Calculated properties

compound	space group	system	functional	remark	result
RuSeTe	P21/c	(001) surface, 12.3 Å film	PBEsol	doubtful: this method may have relaxed the cell to another structure than the given one	EA 4.44 eV
Hf6Fe5Ni	Immm	-	PBEsol	-	bulk modulus B0 183 GPa
Fe3Ge2	R-3m	(10-11) surface, 4.2 Å film	r2SCAN	-	DOS within ~0.2 eV of EF 0.507 states/eV per atom; degree of spin polarisation around EF -19.69 %; maximum atom-resolved spin moment 2.959 Bohr magnetons
BaSrFeO4	Cmcm	neutral F interstitial, 28-atom cell, from the pure elements	HSE06	doubtful: it includes the strain energy of another functional's geometry	defect formation energy -3.06 eV
AgBSe2	P1, No. 1	Br substitutional on Se (BrSe) (site 2 of 4), 1 out of 16	PBEsol	-	substitution energy 0.80 eV
Au3AgIn5 (100)	I-4m2, No. 119	6.9 Å thick film	r2SCAN	-	work function Φ 4.25 eV
TiWNi2Si2 (010)	P21/m, No. 11	5.4 Å thick film	GAM	doubtful: it includes the strain energy of another functional's geometry	γ_surf 3.23 J m-2
CmO2	Fm-3m	-	HSE06	-	magnetization M 2.00 μ_B/atom
Ta2S	P4/nmm, No. 129	two-dimensional structure, 1-layer slab	HSE06+D3(BJ)	-	calculated E_gap 0.00 eV
YRhNiB2C (100)	I-4m2, No. 119	7.2 Å thick film	TM	doubtful: it includes the strain energy of another functional's geometry	γ_surf 2.57 J m-2
fluorite-type cobalt disilicide	-	Be substitutional on Si (BeSi), 1 out of 32	r2SCAN	doubtful	substitution energy 1.19 eV
iron(II) selenate	Pmn21, No. 31	-	PBEsol	not the ground state	volume per atom 11.6 Å³/atom
Fe2Pd6Cu	Fmmm, No. 69	-	r2SCAN	-	magnetization M 0.96 μ_B/atom
CaRu2Zn2B	P4/mmm, No. 123	Cu substitutional on Ru (CuRu), 1 out of 8	r2SCAN	-	DOS within ~0.4 eV of EF 0.481 states/eV per atom
LuInI6	C2, No. 5	two-dimensional structure, 1-layer slab	PBEsol+D3	-	hole conductivity effective mass (directional harmonic mean) 0.513 m0
SbSeCl	C2/m, No. 12	two-dimensional structure, 1-layer slab	LDA	doubtful: it includes the strain energy of another functional's geometry	formation energy from the elements -0.54 eV atom⁻¹
Cu2VS4	P-42m	-	optB86b-vdW	doubtful: it includes the strain energy of another functional's geometry	formation energy from the elements -0.60 eV atom⁻¹
In5Bi2Te	Fmm2, No. 42	neutral Bi antisite on the Te site (BiTe), supercell size: 32 atoms	r2SCAN	-	DOS within ~0.4 eV of EF 0.413 states/eV per atom
GeSi13C2	Cm, No. 8	neutral Si-site vacancy (VSi) (site 8 of 10), supercell size: 32 atoms	vdW-DF-C09	-	DOS within ~0.4 eV of EF 0.169 states/eV per atom
CdHg3Se4	Pmn21, No. 31	I substitutional on Se (ISe) (site 1 of 3), 1 out of 16	r2SCAN	-	substitution energy 0.25 eV
silica	P6322, No. 182	Be substitutional on Si (BeSi), 1 out of 12	r2SCAN	-	total spin magnetic moment of the cell 2 Bohr magnetons
rhombohedral barium bismuthate	-	Ag substitutional on Bi (AgBi) (site 2 of 2), 1 out of 6	PBEsol	-	DOS within ~0.4 eV of EF 0.175 states/eV per atom
Ti6Ga2C	P-62m, No. 189	Ta substitutional on Ti (TaTi) (14-fold site), 1 out of 18	HSE06	-	substitution energy 0.22 eV
CoNi2 (110)	C2/c, No. 15	10.6 Å thick film	HSE06	-	calculated E_gap 0.00 eV
TaW3Mo8	Immm, No. 71	-	r2SCAN+SOC	-	volume per atom 15.9 Å³/atom
MgHgZn4S6	P3m1, No. 156	neutral Zn-site vacancy (VZn) (site 3 of 4), 36-atom supercell, elemental reference states	AM05	doubtful: it includes the strain energy of another functional's geometry	defect formation energy 3.99 eV
V2Pt3Se5Te5	P1, No. 1	neutral native Te interstitial (Te_i), supercell size: 30 atoms	r2SCAN+rVV10	-	DOS within ~0.4 eV of EF 0.317 states/eV per atom; degree of spin polarisation around EF 26.91 %; total spin magnetic moment of the cell 4.789 Bohr magnetons; maximum atom-resolved spin moment 1.430 Bohr magnetons
Ag2RuBr6	R-3, No. 148	two-dimensional structure, 1-layer slab	HISS	-	maximum atom-resolved spin moment 1.806 Bohr magnetons
Ca8PtIn2	P-1	Sn substituting for In, 1 in 6	r2SCAN+SOC	-	DOS within ~0.4 eV of EF 0.626 states/eV per atom
2H-aluminum phosphide (11-20)	-	7.7 Å thick film	revTPSS	-	EA 3.92 eV
RhPtAl2	P4/mmm	-	SOGGA	-	volume per atom 13.6 Å³/atom
Cd4Hg3S5Se2	Cm, No. 8	Cl substitutional on Se (ClSe) (next to 3 Cd and 1 Hg), 1 out of 6	PBEsol	-	calculated HOMO-LUMO energy gap ΔEHL 0.000 eV